First-principles data

With PBEsol on r2SCAN geometries, we obtain for the recoil ejection of F from the surface of Si(100)-(2×1):H surface (initially one H per dimer atom) with HF added at a coverage of 0.8 nm⁻² (outward normal impulse on an outermost fluorine atom bound to 1 surface silicon atom, 1.18 nm² simulation cell at 0 K) (remark: the same calculation in r2SCAN missed its lab check on differences between elements' cohesive energies) an unrelaxed binding energy of F (cost of removal as a neutral atom, all atoms fixed) of 6.33 eV.